{"formula": "zincblende gallium arsenide", "sg": "F-43m, No. 216", "case": "Mo(i) center, most favourable atomic arrangement for each defect charge", "xc": "DFT-HSE06", "relaxation volume for q = +2, E_F at the VBM [Å^3]": 12.5, "defect relaxation volume in charge state +2 at E_F = E_CBM [Å^3]": 50.0, "dE_f/dε_∥ ((001) biaxial strain, tension positive, charge state +2, E_F = E_VBM) [meV/%]": -65, "dE_f/dε for uniaxial stress ∥ [110] (ε > 0 in tension, q = +2, E_F = E_VBM, min. over orientations) [meV/%]": -36, "max ∂E_form/∂ε for [110] uniaxial stress, tension positive, maximum taken over orientations, charge state q = +2, ε_F = VBM [meV/%]": -27}
{"formula": "Cu", "sg": "Fm-3m", "case": "ordered alloy with Sc on 1 of 16 Cu sites, neutral Cu15Sc cell of symmetry Im-3m, in tension along [110], other stresses relaxed", "xc": "DFT-r2SCAN", "relative change in volume ΔV/V_0 under 1% tensile strain [%]": 0.3, "relative change in volume ΔV/V_0 under 2.5% tensile strain [%]": 0.6, "relative change in volume ΔV/V_0 under 3.8% tensile strain [%]": 0.9, "relative change in volume ΔV/V_0 under 4.4% tensile strain [%]": 1.0, "relative change in volume ΔV/V_0 under 5% tensile strain [%]": 1.1, "relative change in volume ΔV/V_0 under 6.2% tensile strain [%]": 1.2}
{"formula": "gas-phase proton-transfer reaction Nb(CH3O)5 + HCl → Nb(CH3O)4Cl + CH3OH", "xc": "transition-state theory with Eckart tunneling on PBE0-D3(BJ)//ωB97X-D3(BJ)", "remark": "the same calculation in ωB97M-V missed its lab check on rates; overstated, as the saddle lies below the reactants", "decadic logarithm of the reaction rate constant in cm³ per molecule per second at 100 °C in the high-pressure limit": -9.9, "decadic logarithm of the reaction rate constant in cm³ per molecule per second at 200 °C in the high-pressure limit": -10.6, "decadic logarithm of the reaction rate constant in cm³ per molecule per second at 300 °C in the high-pressure limit": -11.2, "decadic logarithm of the reaction rate constant in cm³ per molecule per second at 400 °C in the high-pressure limit": -11.5}
{"formula": "extra Ga atom in densified amorphous SiO2", "case": "midgap Fermi level", "xc": "HSE06 on r2SCAN geometries", "remark": "not checked against measurements; the glass is a bond-switching model", "equilibrium charge state [e]": 1}
{"formula": "AlCp adsorbed on Al/Cu-terminated θ-CuAl2(101)", "xc": "detailed balance with unit sticking on r2SCAN+rVV10//rev-vdW-DF2", "remark": "the same calculation in rev-vdW-DF2 missed its lab check on binding energies", "log₁₀ of the desorption rate coefficient in s⁻¹ at 200 °C": -4.6, "log₁₀ of the desorption rate coefficient in s⁻¹ at 300 °C": -1.1, "log₁₀ of the desorption rate coefficient in s⁻¹ at 400 °C": 1.3}
{"formula": "ordered Hf0.5Zr0.5O2", "sg": "Pc, No. 7", "case": "nearest-neighbor Sr(Hf)–Y(Hf) pair, polar orthorhombic phase, Hf and Zr in alternate (001) planes, charge 0, spin 1/2, about C1 symmetry, nucleus: Zr with 7 O at 2.06 to 2.23 Å, 2.13 Å from the atom with the most spin", "xc": "r2SCAN on HSE06 geometries", "remark": "a lower, rearranged state exists; the isotropic part is numerically unsure by about 3 MHz; the isotropic part lacks core polarization; in a test radical the isotropic part was over 25% off the all-electron value", "⁹¹Zr Fermi contact term A_iso [MHz]": 11.4}
{"formula": "the reaction Ni(CH2CHCH)(Cp)* → Ni(Cp)* + CH2CHCH* on Al-terminated NiAl(100)", "xc": "r2SCAN+rVV10//rev-vdW-DF2", "remark": "the same calculation in rev-vdW-DF2 missed its lab check; an earlier saddle may be higher", "forward barrier E_a,fwd, referenced to the adsorbed reactant [eV]": 0.24}
{"formula": "SiO2 on strained Si0.75Ge0.25(110), lattice-matched in-plane to Si", "case": "Si dangling bond (backed by three Si, a centre of the Pb family) with N in place of the Si near the interface, 1.0 Å from interface 1 on the Si0.75Ge0.25 side", "xc": "TASK", "remark": "one site in one model; shallow levels aren't counted", "defect charge q stable over the whole Si0.75Ge0.25 bandgap [e]": 0.00}
{"formula": "Cl* on Si-terminated tetragonal MoSi2(112) pre-covered with 1.8 C6H6 nm⁻²", "case": "A = 1.65 nm²", "xc": "rev-vdW-DF2", "remark": "this method missed its lab check on clean surfaces; an adsorbed state may be short-lived", "adsorption energy E_ads (negative = bound) [eV]": -3.70}
{"formula": "titanium diboride (TiB2)", "sg": "P6/mmm, No. 191", "case": "one F atom captured by the B monovacancy, F adjacent to 3 Ti and 4 B, including the cost of creating the vacancy, HF as F source with H2 as by-product, elemental reservoir for the removed B", "xc": "DFT-r2SCAN", "remark": "not checked against measurements", "solution energy without ZPE correction [eV]": 6.27, "E_sol (with ZPE) [eV]": 6.24}
{"formula": "Hf-doped Zn2SnO4 (P4122), 6.25% Hf_Zn, 1.5×10²¹ cm⁻³", "case": "uncharged dopants in a regular array, each next to 6 oxygen atoms, r2SCAN lattice as before doping, point symmetry 2 at the dopant, SOC ignored", "xc": "LAK on r2SCAN geometries", "remark": "not checked against measurements; another form is close in energy, and other methods may prefer it", "electron Fermi energy (E_F − E_c) from the unperturbed host band structure at the same carrier concentration [eV]": 1.902, "rigid-band density of states at the Fermi level of the undoped host at the same electron concentration [per eV per cm³]": 3.5e+21}
{"formula": "the aqueous cleavage of the Si-H bond of Si(SiH3)F2-H (a cluster model of silicon) by acid hydrolysis with H3O⁺", "case": "3 further explicit waters, etchant at 1 mol/L, associative path", "xc": "ωB97M-V/SMD//B3LYP-D4", "remark": "this method missed its lab check; probably too high, as the hydronium must stay beside the bond", "gas-phase electronic contribution to ΔG‡ at 25 °C [kJ mol⁻¹]": 126.3, "continuum solvation correction ΔΔG_solv to the free-energy barrier at 25 °C [kJ mol⁻¹]": -83.0, "ZPE contribution to ΔG‡ at 25 °C [kJ mol⁻¹]": 1.7, "thermal enthalpy part of the Gibbs energy barrier at 25 °C [kJ mol⁻¹]": -5.6, "−TΔS‡ at 25 °C [kJ mol⁻¹]": 62.6}
{"formula": "SiO2(101) (α-cristobalite, 4.9 single silanols/nm²)", "case": "reaction O-SiI3* + NH3 → O-SiI2(NH2)* + HI (co-reactant's ligand exchange; following O-H* + SiI4 → O-SiI3* + HI; the grafted Si is bonded to one O of the surface), simulation cell of area 1.63 nm²", "xc": "r2SCAN+rVV10", "remark": "this method missed its lab check on barriers", "activation energy from the adsorbed state [eV]": 0.66, "ΔE_TS (vs. separated reactants) [eV]": -0.08, "reverse barrier, transition-state energy minus that of an intermediate [eV]": 0.70, "overall energy barrier including desorption (largest rise from any state to a subsequent one) [eV]": 0.69}
{"formula": "cubic scandium oxide", "sg": "Ia-3, No. 206", "case": "fluorine–vacancy pair moving on the oxygen sublattice, path: the lowest for long-range travel, charge +3", "xc": "DFT-r2SCAN", "remark": "the pair may not be bound; not checked against measurements", "activation energy for migration [eV]": 1.12}
{"formula": "LaCl3 bulk", "sg": "P63/m", "case": "etch reaction LaCl3(s) + 2 N2H4(g) → LaCl3(N2H4)2(g)", "xc": "rev-vdW-DF2//r2SCAN+rVV10", "remark": "only r2SCAN+rVV10 has a lab check's verdict", "overall reaction energy, normalized per atom removed [eV]": 0.77}
{"formula": "clean (-111)-oriented monoclinic ZrO2 surface", "case": "N atom (bonded to N) of intact adsorbed N2O, adsorbed at an areal density of 0.75/nm²", "xc": "r2SCAN on r2SCAN+rVV10 geometries", "ground-state Bader charge of N [e]": 0.48}
{"formula": "bare w-ZnO(10-10)", "case": "F atom (in F5Mo; bonded to Mo; F-Mo 1.85 Å; one of 2 alike) of reacted MoF6 (split into F5MoO (with O from the slab, on Zn) and F (on Zn)), adsorbed at an areal density of 0.75/nm²", "xc": "PBEsol ΔSCF on r2SCAN+rVV10 geometries", "remark": "its lab check passed, but had no case like this; other products may be lower; less sure, as electrons probably drifted into a level that the hole pulls down", "BE(F 1s) relative to E_vac of the surface prior to adsorption (single-line experimental calibration) [eV]": 690.43}
{"formula": "GaInS3 monolayer, α-In2Se3 structure, sulfur-gallium-sulfur-indium-sulfur from the bottom", "case": "coherent reversal at constant lattice from tetrahedral-bottom, octahedral-top, s = all-atom path length, polar form with tetrahedral site at bottom", "xc": "r2SCAN+rVV10", "remark": "not checked against measurements", "V(top vacuum) − V(bottom vacuum) at s = 2.21 Å [V]": -0.50, "V(top vacuum) − V(bottom vacuum) at s = 2.55 Å [V]": 0.03, "V(top vacuum) − V(bottom vacuum) at s = 2.88 Å [V]": 0.57, "V(top vacuum) − V(bottom vacuum) at s = 3.18 Å [V]": 1.00, "V(top vacuum) − V(bottom vacuum) at s = 3.51 Å [V]": 1.22, "V(top vacuum) − V(bottom vacuum) at s = 3.85 Å [V]": 1.33}
{"formula": "CaF2(111)", "case": "ligand transfer F* + HCl → Cl* + HF, which hands Cl to a top Ca atom (originally bonded to 7 F), 1.52 nm² cell", "xc": "RPBE//r2SCAN+rVV10", "remark": "r2SCAN+rVV10 missed its lab check on barriers; a higher saddle may lie on the way; a more strongly bound state lies off this path", "overall barrier including desorption (largest rise from any state to a later one) [eV]": 0.16}
{"formula": "TeO2(C2H4NO2)(OH)3²⁻ (aq)", "case": "octahedral, singlet, ligand bound by 1 amine N; ligand, in any protonation state: glycinate", "xc": "B3LYP-D4/C-PCM with no outer waters", "internuclear distance between the most positively charged H and the O bonded to it [Å]": 0.972, "zero-point energy [kJ mol⁻¹]": 303.6, "CN(Te)": 6}
{"formula": "amorphous indium gallium oxide with an atomic In:Ga ratio of 2:1", "case": "O atom (bonded to 4 In; 3.88 Å from the defect) at an O vacancy (charge 0; the missing O was bonded to 2 In and 1 Ga; nearest metals In at 1.6 Å, Ga at 1.7 Å, In at 2.6 Å, In at 3.3 Å and In at 3.6 Å)", "xc": "HSE06 on r2SCAN geometries", "remark": "such values missed their lab check; a learned potential made the glass", "NQCC C_Q for ¹⁷O [MHz]": 3.67}
{"formula": "thallium-doped 3C-SiC (F-43m) with [Tl_C] = 7.6×10²⁰ cm⁻³ (1.56% of that sublattice)", "case": "periodic dopants in charge state q = 0, undoped lattice parameters from r2SCAN, w/o SOC", "xc": "DFT-r2SCAN", "remark": "not checked against measurements; its carriers are neither clearly free nor bound", "cell volume times rms matrix element of the dopant potential between conduction states separated by 1.44 Å⁻¹ and lying 0.00 eV from the band edge [eV Å³]": 130}
{"formula": "As vacancy in the interfacial region between Al2O3 and the Ga-terminated GaAs(001) substrate", "case": "1.7 Å deep in GaAs, measured from interface 1 (upper cation-terminated (001) face of GaAs against Al2O3), 4 Ga neighbours", "xc": "DFT-HSE06", "remark": "one site in one model; shallow levels aren't counted; the defect moves or rebonds away from this site; includes a wider rearrangement of the stack; a lower state of another sort isn't counted", "stable charge state at the VBM of GaAs [e]": 1, "thermodynamically stable charge state at E_F = E_CBM in GaAs [e]": -3}
{"formula": "amorphous In-Ga-Zn-O (In:Ga:Zn = 1:3:2)", "case": "In atom (bonded to 4 O; to 5 O without the defect; 2.34 Å from the defect) at an O vacancy (charge 0; the missing O was bonded to 2 In, 1 Ga and 1 Zn; nearest metals In at 1.8 Å, Zn at 1.9 Å, In at 2.3 Å, Zn at 3.2 Å and Ga at 3.2 Å)", "xc": "DFT-r2SCAN", "remark": "not checked against measurements; a learned potential made the glass; includes a lasting rearrangement of the glass; with the core hole its sign may differ", "initial-state contribution to the In 1s binding energy shift from the average over In atoms in the defect-free film [eV]": 0.08, "initial-state indium 1s core-electron binding energy minus that of the same atom without the defect [eV]": 0.34}